| formula | space group | case | method | remark | result | measured |
|---|---|---|---|---|---|---|
| NaLiTaNbO6 | R3 | - | MACE-MPA-0+D3(BJ) (machine-learned potential) | - | enthalpy of formation -2.8 eV per atom | - |
| SnAuCu2 | Fm-3m | on the lattice of Cu2NiSn | PBEsol | - | density of states N(E) averaged over approximately EF ± 0.2 eV 0.200 states/eV per atom; avg. Fermi velocity vF 12.88 10⁵ m/s | - |
| spinel V3O4 | - | -1.2% biaxial strain in the (001) plane | MS2 | - | volume 11 Å³ per atom | - |
| SnGe6C | P3m1 | - | GFN1-xTB (tight binding) | - | density of states N(E) averaged over approximately EF ± 0.2 eV 0.174 states/eV per atom | - |
| γ-TaNO | - | +3% biaxial strain in the (001) plane, other dimensions held | PET-OMAD-S (machine-learned potential) | - | strain energy 39.19 meV/atom; half-trace of the in-plane stress tensor (compression negative) 14.56 GPa | - |
| AlGaB2N4 | Cm | -3% biaxial strain in the (100) plane, other dimensions held | rVV10 | - | theoretical minimum direct band gap 4.234 eV | - |
| TaWO5 | Amm2 | - | PBEsol | - | volume 14 Å³ per atom | - |
| Si2As2O | Cmc21 | -2.25% biaxial strain in the (100) plane | PBEsol | - | distance from O to its farthest first-shell neighbor 1.674 Å; strain component in the direction normal to (100) 0.576 % | - |
| VSn2Se6 | P-3m1 | - | PBE+D3(BJ) | - | net magnetic moment μ 0.1 μB per atom | - |
| Ta3S4 | C2/m | - | PET-OMat-S (machine-learned potential) | - | volume 18 Å³ per atom | - |
| AlInO3 | P63/mmc | - | PET-MAD-S 1.6 (machine-learned potential) | - | elastic constant C44 125.2 GPa; Poisson's ratio (Hill) 0.290; longitudinal sound speed in the polycrystalline material 7.603 km s⁻¹; polycrystalline shear wave velocity 4.133 km s⁻¹; Debye temperature ΘD from the average sound velocity 619.8 K | - |
| alpha-iron(III) fluoride | - | - | LDA | doubtful: it relaxed to a cell whose proportions differ from the given one's by over 8% | largest local magnetic moment (spin contribution) 4.111 μ_B | ordered moment = 4.45 μB (rhombohedral, for Fe, neutron diffraction) |